r²SCAN+rVV10 predicts that GaNbWS5 (space group No. 186) has a mass density of 5.61 g cm⁻³, a decomposition energy (negative if stable) of 98 meV atom⁻¹, a cohesive energy per atom of 5.12 eV atom⁻¹ and a density of states at the Fermi energy of 0.07 per eV per atom.
r2SCAN predicts that NiCuSi2 (space group No. 115) (spin-restricted) has a mass density of 5.89 g cm⁻³, a cohesive energy per atom of 4.73 eV atom⁻¹ and a density of states at the Fermi energy of 0.183 per eV per atom.
r2SCAN predicts that W2Si (space group No. 70) has a mass density of 15.21 g cm⁻³, a decomposition energy (negative if stable) of -1 meV atom⁻¹, a cohesive energy per atom of 7.03 eV atom⁻¹ and a density of states at the Fermi energy of 0.39 per eV per atom.
r2SCAN predicts that Ca2Y2O5 (space group No. 139) has a mass density of 3.45 g cm⁻³, a decomposition energy (negative if stable) of 313 meV atom⁻¹ and a cohesive energy per atom of 6.22 eV atom⁻¹.
r2SCAN predicts that ScW4B (space group No. 63) has a mass density of 14.80 g cm⁻³, a decomposition energy (negative if stable) of 112 meV atom⁻¹, a cohesive energy per atom of 7.13 eV atom⁻¹ and a density of states at the Fermi energy of 0.43 per eV per atom.
r2SCAN gives La3MnN5 (space group I4/mcm) a mass density of 6.81 g cm⁻³, a decomposition energy (negative if stable) of -2 meV atom⁻¹, a cohesive energy per atom of 5.57 eV atom⁻¹ and a density of states at the Fermi energy of 0.36 per eV per atom.
r2SCAN gives CsTiTe2 (space group No. 166) a mass density of 5.28 g cm⁻³, a decomposition energy (negative if stable) of 105 meV atom⁻¹ and a cohesive energy per atom of 3.49 eV atom⁻¹.
r²SCAN+U+rVV10 gives TiO(NO3)2 (space group No. 11) a mass density of 2.59 g cm⁻³.
r²SCAN+rVV10 gives Mo13P3N12 (space group No. 189) a mass density of 7.91 g cm⁻³, a cohesive energy per atom of 5.66 eV atom⁻¹ and a density of states at the Fermi energy of 0.284 per eV per atom.
r2SCAN predicts that V4Mn2C5 (space group No. 166) has a mass density of 6.06 g cm⁻³, a cohesive energy per atom of 6.15 eV atom⁻¹ and a density of states at the Fermi energy of 0.478 per eV per atom.
r²SCAN+U gives Fe2AlMoO6 (space group R3) a mass density of 5.39 g cm⁻³ and a decomposition energy (negative if stable) of 44 meV atom⁻¹.
r²SCAN+rVV10 predicts that Cu2Zn3S4 (space group C2) has a mass density of 4.69 g cm⁻³, a decomposition energy (negative if stable) of 22 meV atom⁻¹ and a cohesive energy per atom of 3.55 eV atom⁻¹.
r²SCAN+rVV10 gives ScAlP2 (space group P3m1) a mass density of 2.77 g cm⁻³, a decomposition energy (negative if stable) of 241 meV atom⁻¹ and a cohesive energy per atom of 4.74 eV atom⁻¹.
r2SCAN predicts that Sc2HfO5 (space group P-1) (no spin) has a mass density of 6.04 g cm⁻³ and a cohesive energy per atom of 7.28 eV atom⁻¹.
r2SCAN gives Ti3RuC (space group No. 123) a mass density of 6.31 g cm⁻³, a decomposition energy (negative if stable) of 57 meV atom⁻¹, a cohesive energy per atom of 6.33 eV atom⁻¹ and a density of states at the Fermi energy of 0.75 per eV per atom.
rev-vdW-DF2 predicts that LaInTe2 (space group No. 141) has a mass density of 5.92 g cm⁻³ and a decomposition energy (negative if stable) of 113 meV atom⁻¹.